Compound	Space group	System	Method	Ead (intact N2, r2SCAN) [eV]
TaPd24Cu2Zn10Al11	P-3m1, #164	(11-20) surface	r²SCAN	-0.98
Mn8Si2B3	Pmmn, #59	(001) surface	r²SCAN	-0.96
MnFe2Al2	Cmmm, #65	(100) surface	r²SCAN	-0.33
Y2Sc2SnSiO	P4/nmm, #129	(001) surface	r²SCAN	-0.35
TiCoP	Pnma, #62	(210) surface	r²SCAN	-0.80
Tc3N	P6322, #182	(11-21) surface	r²SCAN	-0.97
TiRu3Al2	P-3m1, #164	(11-20) surface	r²SCAN	-1.61
TiAl12	R-3	(4-3-11) surface	r²SCAN	-0.61
YRh2	Fd-3m, #227	(311) surface	r²SCAN	-1.39
Pr12AlGe8Si3	Amm2, #38	(001) surface	r²SCAN	-1.27
HfCoGa	P-62m, #189	(11-21) surface	r²SCAN	-1.47
Dy2Ni2Sn	Immm, #71	(112) surface	r²SCAN	-1.03